Calculated properties

layered hexagonal (held flat) AlN with Zn on 6.25% of the cation sites and W on 2.08% of the cation sites, stress-free, one quasi-random Al44Zn3WN48 cell; PBEsol (remark: not checked against measurements); energy relative to the wurtzite phase 173.3 meV per formula unit
rock salt GaN with Zn on 8.33% of the cation sites and Si on 8.33% of the cation sites, stress-free, one quasi-random Ga40Zn4Si4N48 cell; r2SCAN (remark: the same calculation in r2SCAN+rVV10 missed its lab check); energy relative to the wurtzite phase 895.8 meV per formula unit
zinc blende GaN co-doped with 4.17% Mg and 4.17% Hf on the cation sites, zero stress, one Ga₄₄Mg₂Hf₂N₄₈ special quasirandom structure (SQS); HSE06 on r2SCAN+rVV10 geometries (remark: not checked against measurements); energy relative to the wurtzite phase 33.6 meV per formula unit
zinc blende GaN doped with Hf on 12.5% of cation sites, charge-compensated by cation vacancies on 4.17% of cation sites, zero stress, one Ga₄₀Hf₆N₄₈ special quasirandom structure (SQS); PBEsol (remark: not checked against measurements); energy relative to the wurtzite phase 41.7 meV per formula unit
AlN:Sb (16.7 cat%), layered hexagonal structure with the layers fixed flat, zero stress, one Al₄₀Sb₈N₄₈ special quasirandom structure (SQS); r2SCAN+rVV10 (remark: not checked against measurements); energy relative to the wurtzite phase 276.4 meV per formula unit
zinc blende AlN with Y on 25% of the cation sites, stress-free, one quasi-random Al36Y12N48 cell; r2SCAN+rVV10 (remark: not checked against measurements); energy relative to the wurtzite phase 151.7 meV per formula unit
(Zn, Hf)-codoped GaN in the rocksalt structure (8.33% and 8.33% of cation sites, respectively), zero stress, one Ga₄₀Zn₄Hf₄N₄₈ special quasirandom structure (SQS); PBEsol (remark: the same calculation in r2SCAN+rVV10 missed its lab check); energy relative to the wurtzite phase 663.8 meV per formula unit
sphalerite-type GaN with Y occupying 16.7% of the cation sublattice, zero stress, one Ga₄₀Y₈N₄₈ special quasirandom structure (SQS); r2SCAN+rVV10 (remark: not checked against measurements); energy relative to the wurtzite phase 48.0 meV per formula unit
layered hexagonal (held flat) AlN with Mg on 12.5% of the cation sites and Ti on 12.5% of the cation sites, stress-free, one quasi-random Al36Mg6Ti6N48 cell; r2SCAN+rVV10 (remark: not checked against measurements); energy relative to the wurtzite phase 95.9 meV per formula unit
layered h-GaN (constrained flat) doped with 4.17 cat.% Mg and with O on 4.17% of the anion sites, zero stress, one Ga₄₆Mg₂N₄₆O₂ special quasirandom structure (SQS); LDA (remark: not checked against measurements); energy relative to the wurtzite phase 442.0 meV per formula unit
rock salt GaN with Mg on 8.33% of the cation sites and O on 8.33% of the anion sites, stress-free, one quasi-random Ga44Mg4N44O4 cell; LDA (remark: the same calculation in r2SCAN+rVV10 missed its lab check); energy relative to the wurtzite phase 724.2 meV per formula unit
layered hexagonal (held flat) GaN with Nd on 16.7% of the cation sites, stress-free, one quasi-random Ga40Nd8N48 cell; PBEsol (remark: not checked against measurements); energy relative to the wurtzite phase 364.9 meV per formula unit
Ge-doped rocksalt Al₀.₆₇Sc₀.₃₃N with Ge on 12.5% of cation sites and charge-compensating cation vacancies on 4.17%, zero stress, one Al₂₄Sc₁₆Ge₆N₄₈ special quasirandom structure (SQS); PBEsol (remark: the same calculation in r2SCAN+rVV10 missed its lab check); energy relative to the wurtzite phase 60.7 meV per formula unit
Gd-doped rocksalt Al₀.₇₅Sc₀.₂₅N with 4.17% of the cation sites substituted, zero stress, one Al₃₄Sc₁₂Gd₂N₄₈ special quasirandom structure (SQS); r2SCAN+rVV10 (remark: this method missed its lab check); energy relative to the wurtzite phase 217.8 meV per formula unit
sphalerite-type AlN with Y occupying 41.7% of the cation sublattice, zero stress, one Al₂₈Y₂₀N₄₈ special quasirandom structure (SQS); r2SCAN+rVV10 (remark: not checked against measurements); energy relative to the wurtzite phase 100.5 meV per formula unit
In-doped rocksalt Al₀.₆₇Sc₀.₃₃N with 16.7% of the cation sites substituted, zero stress, one Al₂₄Sc₁₆In₈N₄₈ special quasirandom structure (SQS); r2SCAN (remark: the same calculation in r2SCAN+rVV10 missed its lab check); energy relative to the wurtzite phase 214.0 meV per formula unit
Mg-doped rocksalt ZnO with 25% of the cation sites substituted, zero stress, one Zn₃₆Mg₁₂O₄₈ special quasirandom structure (SQS); r2SCAN (remark: the same calculation in r2SCAN+rVV10 missed its lab check); energy relative to the wurtzite phase 100.6 meV per formula unit
sphalerite-type GaN with Sc occupying 33.3% of the cation sublattice, zero stress, one Ga₃₂Sc₁₆N₄₈ special quasirandom structure (SQS); PBEsol (remark: not checked against measurements); energy relative to the wurtzite phase 52.8 meV per formula unit
planar-constrained hexagonal h-AlN with 4.17% of the cations replaced by Zn and 2.08% by Ta, zero stress, one Al₄₅Zn₂TaN₄₈ special quasirandom structure (SQS); HSE06 on r2SCAN+rVV10 geometries (remark: not checked against measurements); energy relative to the wurtzite phase 206.3 meV per formula unit
sphalerite-type AlN with Lu occupying 33.3% of the cation sublattice, zero stress, one Al₃₂Lu₁₆N₄₈ special quasirandom structure (SQS); r2SCAN (remark: not checked against measurements); energy relative to the wurtzite phase 96.4 meV per formula unit
zinc blende GaN with La on 16.7% of the cation sites, stress-free, one quasi-random Ga40La8N48 cell; r2SCAN+rVV10 (remark: not checked against measurements); energy relative to the wurtzite phase 39.2 meV per formula unit
zinc blende GaN co-doped with 16.7% Zn and 16.7% Zr on the cation sites, zero stress, one Ga₃₂Zn₈Zr₈N₄₈ special quasirandom structure (SQS); r2SCAN (remark: not checked against measurements; sensitive to the k-mesh or electronic state); energy relative to the wurtzite phase 14.9 meV per formula unit
AlN:Y (50 cat%), layered hexagonal structure with the layers fixed flat, zero stress, one Al₂₄Y₂₄N₄₈ special quasirandom structure (SQS); LDA (remark: not checked against measurements); energy relative to the wurtzite phase 114.3 meV per formula unit
layered hexagonal phase of Zn₀.₆₇Mg₀.₃₃O with yttrium on 4.17% of the cation sites and a compensating cation-vacancy concentration of 2.08% of those sites, constrained to stay flat, zero stress, one Zn₂₉Mg₁₆Y₂O₄₈ special quasirandom structure (SQS); HSE06 on r2SCAN+rVV10 geometries (remark: not checked against measurements); energy relative to the wurtzite phase 40.2 meV per formula unit